Calculated properties

the gas-phase reaction InH2Et → InH + C2H6 | PBE0-D3(BJ) | absolute wavenumber of the transition state's imaginary normal mode 1141 cm⁻¹ | In···H separation in the TS structure for the bond undergoing scission 1.675 angstrom | In···C separation in the TS structure for the bond undergoing scission 2.514 angstrom | length of the incipient C-H bond at the first-order saddle point 1.922 angstrom
gas-phase reaction Ta(NtBu)H(NMe2)2 → Ta(NtBu)(NMe2) + HNMe2 | PBE0-D3(BJ) | absolute wavenumber of the transition state's imaginary normal mode 1017 cm⁻¹ | Ta···H separation in the TS structure for the bond undergoing scission 1.955 angstrom | Ta···N separation in the TS structure for the bond undergoing scission 2.089 angstrom | length of the incipient N-H bond at the first-order saddle point 1.253 angstrom
gas-phase reaction Sb(NMe2)3 + H2O → Sb(NMe2)2(OH) + HNMe2 | PBE0-D3(BJ) | absolute wavenumber of the transition state's imaginary normal mode 854 cm⁻¹ | O···H separation in the TS structure for the bond undergoing scission 1.275 angstrom | Sb···N separation in the TS structure for the bond undergoing scission 2.198 angstrom | length of the incipient N-H bond at the first-order saddle point 1.211 angstrom | length of the incipient Sb-O bond at the first-order saddle point 2.498 angstrom
gas-phase reaction Si5H12 + HF → Si(SiH3)3F + SiH4 | PBE0-D3(BJ) | absolute wavenumber of the transition state's imaginary normal mode 1105 cm⁻¹ | F···H separation in the TS structure for the bond undergoing scission 1.257 angstrom | breaking Si-Si bond length in the transition state 2.612 angstrom | length of the incipient Si-H bond at the first-order saddle point 1.752 angstrom | length of the incipient Si-F bond at the first-order saddle point 2.020 angstrom